DFT results

SevenNet-0 (machine-learned potential) gives LaY4Si2O12 in C2/m (remark: doubtful: the cell and its end members may not have kept one structure) an energy of mixing from Y5Si2O12 and La5Si2O12 in the C2/m structure of -5.112 meV/atom.